DFT results

Task: estimate the rev-vdW-DF2 result for CpH adsorbed on Si-terminated TiSi(210) (axes b < c < a).
Answer: shortest bond from adsorbate C to surface Ti 2.33 Å, shortest bond from adsorbate C to surface Si 1.98 Å and longest C-C bond length within the adsorbate 1.55 Å

Task: estimate the rev-vdW-DF2 result for CNH2 adsorbed on the Si/Ti-terminated Ti5Si3(0001) surface (remark: the program warned about an electronic state).
Answer: shortest bond from adsorbate C to surface Ti 1.98 Å, shortest bond from adsorbate N to surface Ti 2.19 Å, C-N bond length within the adsorbate 1.42 Å and N-H bond length within the adsorbate 1.02 Å

Task: estimate the r2SCAN+rVV10 result for Pt(MeCp)Me3 adsorbed on bare C54-TiSi2(001) (non-dissociative adsorption, θ = 0.64 nm⁻²) (remark: partly dissociated, with a bond stretched by over 18%; the thin slab distorts; the surface is metastable, as it has a lower form; at best metastable, as a reacted form is lower in r2SCAN+rVV10).
Answer: shortest bond from adsorbate C to surface Ti 2.23 Å, shortest bond from adsorbate Pt to surface Si 2.41 Å, shortest bond from adsorbate H to surface Ti 2.11 Å, largest change in Pt-C bond length on adsorption 2.063 Å, largest change in C-C bond length on adsorption 0.044 Å and largest change in C-H bond length on adsorption 0.025 Å

Q: What does rev-vdW-DF2 give for clean TiN(100) with adsorbed W(CO)6 (non-dissociative adsorption, θ = 0.86 nm⁻²)?
A: The shortest bond from adsorbate C to surface Ti is 2.17 Å.

Q: What does rev-vdW-DF2 give for SiMe4 adsorbed on bare Ti(0001) (coverage 0.84 per nm², intact) (remark: the program warned about an electronic state)?
A: The shortest bond from adsorbate C to surface Ti is 2.28 Å.

Task: estimate the rev-vdW-DF2 result for CH2CHCHC on Al-terminated gamma-TiAl(110).
Answer: shortest bond from adsorbate C to surface Ti 2.01 Å, shortest bond from adsorbate C to surface Al 2.09 Å, longest C-C bond length within the adsorbate 1.47 Å and C-H bond length within the adsorbate 1.10 Å